Computed values

| compound | space group | theory | D(E) averaged from about 0.2 eV below to about 0.2 eV above E_F [states/eV per atom] |
|---|---|---|---|
| Cd3SnSe2Te2 | R3m | vdW-DF-cx | 0.164 |